First-principles data

strontium palladium oxide Sr₂PdO₃ (space group Immm) by r2SCAN with independent particles and HSE06's gap, where absorption reaches 1 per μm (remark: by direct transitions alone, 1.44 eV above the indirect gap) => photon energy at α = 1 × 10⁴ cm⁻¹ 3.48 eV
zinc molybdenum oxide ZnMoO₄ (space group P2/c) by r2SCAN with independent particles and HSE06's gap, where absorption reaches 1 per μm (remark: by direct transitions alone, 0.09 eV above the indirect gap) => photon energy at α = 1 × 10⁴ cm⁻¹ 3.84 eV
calcium magnesium phosphide CaMg₂P₂ (space group P-3m1) by r2SCAN with independent particles and G0W0's gap, where absorption reaches 1 per μm (remark: by direct transitions alone, 1.00 eV above the indirect gap) => photon energy at α = 1 × 10⁴ cm⁻¹ 3.62 eV
lanthanum aluminum chromium sulfide La₃AlCrS₇ (space group P6₃) by r2SCAN with independent particles and HSE06's gap, where absorption reaches 1 per μm (remark: by direct transitions alone, 0.02 eV above the indirect gap) => photon energy at α = 1 × 10⁴ cm⁻¹ 1.72 eV
hafnium silicide HfSi (space group F-43m) by an independent-particle absorption spectrum (r2SCAN, shifted to G0W0's gap) => photon energy at α = 1 × 10⁴ cm⁻¹ 0.51 eV, computed absorption onset offset E_onset − E_g 0.00 eV, birefringence value (Δn) at λ = 589 nm 0.000, index of refraction n for 589 nm light 4.74
α-Fe₂O₃, gap: own, wavelength: 310, thickness: 200 by r2SCAN+U with independent particles and r2SCAN+U's gap, where absorption reaches 1 per μm (remark: by direct transitions alone, 0.04 eV above the indirect gap) => photon energy at α = 1 × 10⁴ cm⁻¹ 2.48 eV
AlNbO3 (space group P-6m2) by r2SCAN+rVV10 with independent particles and HSE06's gap, where absorption reaches 1 per μm (remark: by direct transitions alone, 0.43 eV above the indirect gap) => photon energy at α = 1 × 10⁴ cm⁻¹ 2.62 eV
YSiBr5 (space group P21/m) by r2SCAN with independent particles and HSE06's gap, where absorption reaches 1 per μm => photon energy at α = 1 × 10⁴ cm⁻¹ 2.55 eV
pyrite-type MgTe₂, gap: own, wavelength: 1550, thickness: 500 by r2SCAN with independent particles and HSEsol's gap, where absorption reaches 1 per μm (remark: 0.55 eV above the gap) => photon energy at α = 1 × 10⁴ cm⁻¹ 2.34 eV
barium gold oxide Ba₂AuO₃ (space group C2/m) by r2SCAN with independent particles and HSE06's gap, where absorption reaches 1 per μm (remark: by direct transitions alone, 0.36 eV above the indirect gap) => photon energy at α = 1 × 10⁴ cm⁻¹ 2.85 eV
magnesium palladium oxide MgPdO₃ (space group R-3), gap: G0W0, wavelength: 193, thickness: 500 by r2SCAN with independent particles and G0W0's gap, where absorption reaches 1 per μm (remark: by direct transitions alone, 0.08 eV above the indirect gap) => photon energy at α = 1 × 10⁴ cm⁻¹ 3.33 eV
cesium cadmium telluride Cs₆Cd₆Te₁₁ (space group P1), gap: HSE06, wavelength: 589, thickness: 500 by r2SCAN+rVV10 with independent particles and HSE06's gap, where absorption reaches 1 per μm => photon energy at α = 1 × 10⁴ cm⁻¹ 1.29 eV
YSiHBrF₃ (space group Pm) by r2SCAN with independent particles and HSE06's gap, where absorption reaches 1 per μm => photon energy at α = 1 × 10⁴ cm⁻¹ 3.72 eV
ZnSi₇As₂ (space group I-4m2) by r2SCAN with independent particles and HSE06's gap, where absorption reaches 1 per μm (remark: 0.83 eV above the gap) => photon energy at α = 1 × 10⁴ cm⁻¹ 1.56 eV
MgSiTe₅ (space group I-4) by r2SCAN+rVV10 with independent particles and HSE06's gap, where absorption reaches 1 per μm (remark: by direct transitions alone, 0.09 eV above the indirect gap) => photon energy at α = 1 × 10⁴ cm⁻¹ 1.83 eV
Zn3ZrTi2N6 (space group P31m), gap: HSE06, wavelength: 589, thickness: 500 by r2SCAN with independent particles and HSE06's gap, where absorption reaches 1 per μm (remark: by direct transitions alone, 0.37 eV above the indirect gap) => photon energy at α = 1 × 10⁴ cm⁻¹ 2.92 eV
HoCuO3 (space group Pbcm) by r2SCAN+U with independent particles and r2SCAN+U's gap, where absorption reaches 1 per μm (remark: by direct transitions alone, 0.35 eV above the indirect gap) => photon energy at α = 1 × 10⁴ cm⁻¹ 1.62 eV
indium telluride InTe (space group R3m) by r2SCAN+rVV10 with independent particles and HSE06's gap, where absorption reaches 1 per μm => photon energy at α = 1 × 10⁴ cm⁻¹ 1.27 eV
B-V₂O₅ (space group C2/c), gap: HSE06, wavelength: 248, thickness: 500 by r2SCAN+U with independent particles and HSE06's gap, where absorption reaches 1 per μm (remark: by direct transitions alone, 0.20 eV above the indirect gap) => photon energy at α = 1 × 10⁴ cm⁻¹ 2.82 eV
zinc aluminum telluride ZnAl₂Te₄ (space group I-4), gap: HSE06, wavelength: 193, thickness: 500 by r2SCAN with independent particles and HSE06's gap, where absorption reaches 1 per μm => photon energy at α = 1 × 10⁴ cm⁻¹ 2.59 eV
silver uranium sulfide AgUS₃ (space group C2/m) by r2SCAN with independent particles and HSE06's gap, where absorption reaches 1 per μm => photon energy at α = 1 × 10⁴ cm⁻¹ 1.40 eV
lanthanum titanium oxide La₃TiO₆ (space group Cmc2₁) by r2SCAN+U with independent particles and r2SCAN+U's gap, where absorption reaches 1 per μm => photon energy at α = 1 × 10⁴ cm⁻¹ 1.10 eV
BSb (space group F-43m) by r2SCAN with independent particles and HSE06's gap, where absorption reaches 1 per μm (remark: by direct transitions alone, 2.57 eV above the indirect gap) => photon energy at α = 1 × 10⁴ cm⁻¹ 3.75 eV
BOF (space group Pca2₁), gap: G0W0, wavelength: 308, thickness: 500 by r2SCAN with independent particles and G0W0's gap, where absorption reaches 1 per μm (remark: 0.65 eV above the gap) => photon energy at α = 1 × 10⁴ cm⁻¹ 14.03 eV